Calculated properties

fluorinated monoclinic ZrO2(001), with 7.5 bridging F per nm², surface Zr atom (bonded to 5 O and 2 F; 1.4 Å below the surface's top heavy atom; one of 4 alike) by HSE06 ΔSCF on r2SCAN+rVV10 geometries (remark: its lab check passed, but had no case like this; its calibration, in a metal, may not carry over; less sure for a transition metal in a compound) -> Zr 3d5/2 core-electron binding energy (CEBE) relative to vacuum after calibration to a single measured line 188.16 eV